HSE run on monoclinic Ga2O3, Pt dopant on a Ga site, charge 0, spin 1/2, on the Ga site with 6 O at a mean 2.00 Å, about C1 symmetry, nucleus: Pt with 6 O at 2.01 to 2.29 Å, part of the defect and with the most spin (remark: transition-metal guests' couplings missed their lab check; the orbital term is left out, and may be large) finished: b(¹⁹⁵Pt) (A_∥ = a_iso + 2b) = 249 MHz